DFT results

At the r2SCAN meta-GGA level, orthorhombic AlCo2LaC in Cmcm, orthorhombic shows a Bader partial charge averaged over La sites of 1.58 e, a Bader partial charge averaged over Co sites of -0.82 e, a Bader partial charge averaged over Al sites of 1.22 e and a Bader partial charge averaged over C sites of -1.15 e.